Compound, Method, Remark, Valence band discontinuity ΔEv (positive if higher in the film) [eV], Conduction band discontinuity ΔEc (positive if higher in the film) [eV]
"F-43m InSb(110) on Fm-3m NaI(110), fit 3", r2SCAN+rVV10 with HSE06 band edges, -, 2.29, -2.09
P63mc ZnO(10-10) on Fm-3m ZrO2(111), r2SCAN+rVV10 with HSE06 band edges, -, 0.429, -2.04
Fm-3m SrF2(111) on Fm-3m MgO(100), r2SCAN+rVV10 with HSE06 band edges, -, -3.34, -0.966
"ScAlN2(010) [wurtzite (10-10)] grown on copper indium diselenide (110), coincidence cell 2", r2SCAN+rVV10 with HSE06 band edges, -, -0.969, 2.50
sodium magnesium fluoride (001) grown on rhombohedral lanthanum aluminate (10-14), r2SCAN+rVV10 with HSE06 band edges, -, -3.10, 1.27
lithium oxide (111) grown on trigonal silica(10-10), r2SCAN+rVV10 with HSE06 band edges, -, 1.85, 0.653
lanthanum oxyorthosilicate (100) grown on lanthanum vanadate (001), r2SCAN+rVV10 with HSE06 band edges, -, 1.19, 2.31
rubidium fluoride (100) grown on calcium sulfide (100), r2SCAN+rVV10 with HSE06 band edges, -, -4.61, -0.265
zirconium disulfide (0001) grown on arsenic trisulfide (010), r2SCAN+rVV10 with HSE06 band edges, -, -0.563, -1.60
"silica(001) (P41212) grown on NiSi3P4(100), coincidence cell 2", r2SCAN+rVV10 with HSE06 band edges, -, -4.42, 2.22
F-43m CdS(110) on Cmc21 BaZnF4(010), r2SCAN+rVV10 with HSE06 band edges, -, 3.42, -1.64
"strontium fluoride (110) grown on cesium fluoride (100), coincidence cell 2", r2SCAN+rVV10 with HSE06 band edges, -, -1.02, 0.709
Fm-3m Ar(100) on P4/nmm WO3(001), r2SCAN+rVV10 with HSE06 band edges, -, -2.50, 6.25
magnesium aluminate (110) grown on lanthanum ferrite (100), r2SCAN+rVV10 with HSE06 band edges, -, -0.838, 2.77
"strontium fluoride (111) grown on RbHoSe2(11-20), coincidence cell 2", r2SCAN+rVV10 with HSE06 band edges, 4f levels left out, -4.81, 1.70
silver phosphate (100) grown on argon(100), r2SCAN+rVV10 with HSE06 band edges, -, 4.61, -4.03
NaMgAs(101) grown on triclinic HZO(110) [baddeleyite (110)], r2SCAN+rVV10 with HSE06 band edges, -, 3.09, -0.526
potassium chloride (110) grown on BaSiN2(010), r2SCAN+rVV10 with HSE06 band edges, -, -4.15, -1.69
barium tungstate (001) grown on germanium(100), r2SCAN+rVV10 with HSE06 band edges, -, -4.80, 0.740
"P-3m1 Nd2O3(01-11) on P21/m PbTi3O7(001), fit 4", r2SCAN+rVV10 with HSE06 band edges, 4f levels left out, -0.873, 1.11
hexagonal cadmium sulfide (11-20) grown on antimony triiodide (0001), r2SCAN+rVV10 with HSE06 band edges, -, -0.253, -0.251
F-43m ZnSe(100) on P42/nmc ZrO2(001), r2SCAN+rVV10 with HSE06 band edges, -, 3.76, 0.413
"Pnma SrSnO3(010) on F-43m InP(100), fit 2", r2SCAN+rVV10 with HSE06 band edges, -, -1.87, 0.321
R-3c NdAlO3(10-14) on R-3c LaAlO3(11-20), r2SCAN+rVV10 with HSE06 band edges, 4f levels left out, 0.0985, 0.531